| formula | space group | theory | result |
|---|---|---|---|
| AgAuNi2 | #225 | GAM | formation energy per atom 0.21 eV per atom |
| AuIr2Mg6 | #164 | GGA-PBEsol | average DOS within approximately ±0.2 eV of the Fermi level 0.409 states/eV per atom; modulus of rigidity (Hill average) 20.61 GPa; modulus of elasticity (Hill average) 57.30 GPa; elastic constant C11 167.8 GPa; elastic constant C12 71.51 GPa; elastic constant C13 35.74 GPa |